Computed values

compound & space group & case & functional & remark & result \\
\hline
InAlW2O8 & P-3m1 & - & HSE06+BSE & - & median energy of optical excitations 8.242 eV \\
PbTiGeO5 & C2/c & at 4 GPa & DFT (PBEsol) & - & median energy of optical excitations 5.915 eV \\
Al$_4$CO$_4$ & Cmc2$_1$, #36 & ε_[100] = +0.5%, uniaxial & DFT (PBEsol) & - & median energy of optical excitations 8.764 eV; strain-induced change in total energy 0.194 meV/atom; uniaxial stress (tension positive) 1.054 GPa \\
Hf$_2$PtS$_6$ & R$\bar{3}$, #148 & external pressure of 2 GPa & HSE06+BSE & - & median energy of optical excitations 3.989 eV \\
La2AlGaO6 & R-3 & - & TASK & - & median energy of optical excitations 10.57 eV \\
orthorhombic ZnSiN2 & Pna21 & +5.4% shear strain between [100] and [010] & DFT (r2SCAN) & - & median energy of optical excitations 9.464 eV; strain-induced change in total energy 12.70 meV/atom; shear component of the stress tensor 7.296 GPa \\
BaAgPO$_4$ & P$\bar{4}$2c, #112 & - & DFT (r2SCAN) & - & median energy of optical excitations 10.83 eV \\
orthorhombic PbO & - & - & LAK & - & median energy of optical excitations 5.312 eV \\
MgSiO$_3$ post-perovskite & - & - & MGGAC & - & median energy of optical excitations 15.14 eV \\
BaAl$_2$TiO$_6$ & R$\bar{3}$, #148 & - & TASK & - & median energy of optical excitations 10.79 eV \\
Sr$_2$SnO$_4$ & P4$_2$/ncm, #138 & - & DFT (r2SCAN) & - & median energy of optical excitations 9.412 eV \\
Y6WO12 & R-3 & - & DFT (PBEsol) & - & median energy of optical excitations 8.285 eV \\
InBiSb2S3Te3 & Cm & Cm order with 67% unlike pairs & HSE06+D3(BJ) & - & median energy of optical excitations 2.568 eV \\
BaZrF$_6$ & Fm$\bar{3}$m, #225 & -1.5% biaxial strain parallel to (110) & HSE06+BSE & - & median energy of optical excitations 9.908 eV \\
tetragonal CsPbBr$_3$ & - & - & DFT (r2SCAN) & - & median energy of optical excitations 6.025 eV \\
Zn8S5Se2Te & P3m1 & +1.5% biaxial strain in the (0001) plane, other dimensions held & DFT (PBEsol) & - & median energy of optical excitations 5.386 eV; strain-induced change in total energy 4.032 meV/atom; mean biaxial stress (tension positive) 2.352 GPa \\
2H-WTe$_2$ & P6$_3$/mmc, #194 & uniaxial strain ∥ [11$\bar{2}$0]: +1.5%, transverse dimensions constant & rev-vdW-DF2 & - & median energy of optical excitations 3.221 eV; strain-induced change in total energy 2.232 meV/atom; uniaxial stress (tension positive) 1.879 GPa \\
RaPtCl$_6$ & R$\bar{3}$m, #166 & - & DFT (LDA) & - & median energy of optical excitations 6.018 eV \\
Pb$_2$SnZnS$_4$ & Pm, #6 & - & DFT (PBEsol) & - & median energy of optical excitations 4.002 eV \\
OsO$_4$ & C2/c, #15 & external pressure of 1.5 GPa & HLE17 & - & median energy of optical excitations 5.042 eV \\
cubic antiperovskite Ca3GeO & Pm-3m & - & SCAN & doubtful & median energy of optical excitations 2.238 eV \\
Cu$_2$AlBS$_4$ & P1, #1 & - & hybrid DFT (HSE06) & - & median energy of optical excitations 7.261 eV; energy relative to the I$\bar{4}$ ordering 72.46 meV/atom \\
Ga2Al3B3N8 & P-6m2 & - & rev-vdW-DF2 & - & median energy of optical excitations 6.278 eV; reciprocal of the direction-averaged inverse hole effective mass 0.518 m_e \\
Pb$_3$ZnS$_4$ & P$\bar{4}$3m, #215 & at the lattice parameters of Pb$_3$ZnSe$_4$ & DFT (r2SCAN) & - & median energy of optical excitations 4.357 eV \\